Computed values

DFT (r2SCAN) gives Sc3O4 (Cmcm) a magnetic moment of 0.0 μB/atom.